Computed values

[B2GP-PLYP-D3(BJ)//ωB97X-D3(BJ)] gaseous MoCl2(NCMe)2, name: bis(acetonitrile)dichloromolybdenum (remark: not checked against measurements): vertical ionization energy = 6.62 eV, adiabatic ionization potential = 6.14 eV
[DFT-r2SCAN] ordered Hf₀.₅Zr₀.₅O₂ (Pc), H–H complex (Hᵢ–Hᵢ), polar orthorhombic phase, Hf and Zr in alternate (001) planes, charge 0 (remark: such values missed their lab check, which had only other elements; the frozen core may make Hf's shifts 10 to 20% too large): Hf 4f binding energy shift from the defect-free crystal in the initial-state approximation, for one atom 2.6 Å from the defect centre (lower value of 2 site types at this distance) = 0.08 eV, Hf 4f BE shift vs. defect-free bulk in the initial-state approximation (single atom 2.6 Å from the defect centre, higher-valued of 2 environments at this distance) = 0.17 eV, Hf 4f initial-state CLS (binding-energy scale, perfect-crystal reference) of one atom at a distance of 2.7 Å from the defect centre = 0.15 eV, Hf 4f initial-state CLS (binding-energy scale, perfect-crystal reference) of one atom at a distance of 2.8 Å from the defect centre = 0.06 eV
[rev-vdW-DF2] the reaction CH3N(CH3)CHC(CH3)(O)O* → CH3N(CH)CH3* + CH3C(O)O* on Cu(111) (remark: not checked against measurements): reaction energy E_rxn, non-interacting separate adsorbates = -0.52 eV
[r²SCAN ΔSCF on r²SCAN+rVV10 geometries] (0001) face of ruthenium with 25% of its hcp hollows filled by oxygen in a 2×2 superstructure, C atom (in C2H6N; bonded to 3 H and N; C-N 1.46 Å) of the adsorbed product of the step SiMe3(NMe2) → SiMe3* + NMe2*, coverage 0.99 per nm² (remark: its lab check passed, but had no case like this; the product may have lower forms): EB(C 1s) (EF = 0, calibrated to one experimental line) = 285.32 eV
[DFT (LDA)] polar orthorhombic (Pca21) ZrO2 with Sr on 3.12% of the cation sites and compensating vacancies on 1.56% of the O sites, (111) film at -3% biaxial strain, one quasi-random Zr31SrO63 cell, single domain, axis 1 the long one and 3 along the polarization as counted from fluorite (remark: not checked against measurements): C11 = 424 GPa, C22 = 368 GPa, C33 = 316 GPa, C23 = 112 GPa, C13 = 145 GPa, C12 = 188 GPa
[transition-state theory on rev-vdW-DF2//r²SCAN+rVV10] a-SiO₂ (4.1 OH/nm²), reaction O-H* + AlMe3 → O-AlMe2* + CH4 (AlMe3 = trimethylaluminium) at a full inhibitor layer of (dimethylamino)trimethylsilane (bound by SiMe3(NMe2) + H* → SiC3H9* + C2H7N; 2.8 per nm²), 1.45 nm² cell, gas at 10 Pa (remark: not checked against measurements; one patch of a glass that a learned potential made; the slab has a lower form; with estimated vibrations): activation energy for reaction out of the adsorbed state from the Arrhenius equation at 250 °C = 1.12 eV, log10 of the rate constant from the adsorbed state in s⁻¹ at 250 °C = -2.5, log10 of the reverse rate constant in s⁻¹ at 250 °C = -10.7, log10 γ (γ = reaction probability per collision) at 250 °C = -15.0
[DFT-PBEsol] (0001) surface of β-Si₃N₄ bearing 6.0 NH₂ and 6.0 NH per square nanometer, band of the N-H stretch of hydrogen-bonded NH bonded to two Si (the lower in wavenumber of 2 such; one mode per cell) at the reacting site after the step N-H* + SiH2I2 → N-SiH2I* + HI, 1.5 nm² cell (remark: not checked against measurements; the product may have lower forms): IIR per cell (E ⊥ surface) = 110 km/mol
[a mean-field microkinetic model on rev-vdW-DF2 (worse than guessing on published processes)] ABC-type thermal ALD of CoSi (A = Co(acac)2, B = SiH₄, C = H₂) on the Co,Si-terminated CoSi(100) surface, doses: 10 Pa for 2 s then 100 Pa for 10 s then 100 Pa for 10 s, with 5 s purges, acac: acetylacetonate (remark: this model missed its lab check; growth from the precursor alone may be false; the model has no sink for the precursor's carbon, so any that stays limits growth; no growth of CoSi, with solid SiC favoured; that may be false, as this functional puts deposition too far uphill): net number of Co atoms deposited per unit area per cycle at 200 °C = 0.00 atoms/nm², net number of Si atoms deposited per unit area per cycle at 200 °C = 0.00 atoms/nm²